First-principles data

| crystal | case | method | remark | newly formed Hf-F bond length in the product [Å] | newly formed Cl-Hf bond length in the product [Å] |
|---|---|---|---|---|---|
| amorphous HfO<sub>2</sub> bearing 6.7 fluorine atoms per square nanometer | reaction HfCl4 → HfCl3* + Cl*, supercell area of 1.19 nm² | r2SCAN+rVV10 | one patch of a glass that a learned potential made; the slab has a lower form | 2.09 | 2.41 |